First-principles data

r²SCAN gives the Σ3 (111)[1-10] symmetric tilt grain boundary in diamond-cubic Si a shortest Si-Si distance of 2.36 Å.